* ZnSc4Se3 (Cmmm): DFT (r2SCAN) mean Zn Bader volume 28.5 Å^3, mean Sc Bader volume 11.8 Å^3, mean Se Bader volume 29.3 Å^3